Computed values

crystal & space group & case & functional & remark & γ_surf [J/m^2] \\
\hline
Ti2PdSi2(100) surface & P4/mbm & t_film = 6.2 Å & optB86b-vdW & doubtful: it includes the strain energy of another functional's geometry & 2.30 \\